Calculated properties

Q: What does HISS give for a (101)-oriented surface of scheelite ScVO4 (thickness t = 8.8 Å)?
A: The electron affinity is 2.99 eV.

Task: estimate the DFT (r2SCAN) result for a Br substitutional on I in a sheet of AcPtI (x_Br = 5.56%).
Answer: electron affinity 3.93 eV

Q: What does DFT (r2SCAN) give for a (010)-oriented surface of BaZn2Sb2 in Pnma (thickness t = 6.7 Å)?
A: The electron affinity is 3.18 eV.

Task: estimate the WC result for a (001)-oriented surface of Ag2SO3 in P21/c (thickness t = 9.4 Å).
Answer: electron affinity 3.27 eV